DFT results

| Formula | Space group | System | Functional | Remark | Activation energy for diffusion with a frozen-in vacancy concentration [eV] |
|---|---|---|---|---|---|
| ZrSi2 | Cmcm | Mo migration by the vacancy mechanism, on Zr's site, paired with a vacancy of Zr, axes c < a < b | DFT (r2SCAN) | this method missed its lab check; an upper bound | 4.26 |
| NbC | Fm-3m | Sn migration by the vacancy mechanism, on C's site, paired with a vacancy of C | PBEsol on r2SCAN geometries | the same calculation in r2SCAN missed its lab check; the ideal crystal is unstable in this method | 2.82 |
| CoSi₂ | Fm-3m | vacancy-mediated gallium diffusion, substituting for Si, as a complex with a vacant Si site | optB86b-vdW on r2SCAN geometries | the same calculation in r2SCAN missed its lab check; a structure wasn't relaxed in its final electronic state; a saddle isn't fully relaxed; an upper bound | 1.46 |
| WSi₂ | I4/mmm | vacancy-mediated yttrium diffusion, substituting for W, as a complex with a vacant W site | DFT (r2SCAN) | this method missed its lab check; may not be converged with the cell's size; an upper bound | 5.82 |
| V₂AlC | P6₃/mmc | vacancy-mediated iridium diffusion, substituting for Al, as a complex with a vacant Al site | optB86b-vdW on r2SCAN geometries | the same calculation in r2SCAN missed its lab check | 1.10 |
| NiSi2 | Fm-3m | In migration by the vacancy mechanism, on Si's site, paired with a vacancy of Si | DFT (r2SCAN) | this method missed its lab check; an upper bound | 1.20 |
| NbSi2 | P6222 | Al migration by the vacancy mechanism, on Si's site, paired with a vacancy of Si | PBEsol on r2SCAN geometries | the same calculation in r2SCAN missed its lab check | 0.82 |
| Ti₂AlC | P6₃/mmc | vacancy-mediated gold diffusion, substituting for Al, as a complex with a vacant Al site | PBEsol on r2SCAN geometries | the same calculation in r2SCAN missed its lab check | 0.73 |